DFT results

Pt2CuGa in I4/mmm, (100) surface, 7.9 Å film
functional: HSE06
density of electronic states g(E) within roughly 0.2 eV on either side of the Fermi level: 0.267 states/eV per atom

CeOs2Si2 in I4/mmm, no. 139
functional: PBEsol+SOC
density of electronic states g(E) within roughly 0.2 eV on either side of the Fermi level: 1.421 states/eV per atom

CaNiIn2 in Cmcm, no. 63
functional: r2SCAN
density of electronic states g(E) within roughly 0.2 eV on either side of the Fermi level: 0.435 states/eV per atom

TiAl2 in I4_1/amd, no. 141, (001)-oriented surface, t_film = 18.1 Å
functional: r²SCAN+rVV10
density of electronic states g(E) within roughly 0.2 eV on either side of the Fermi level: 0.409 states/eV per atom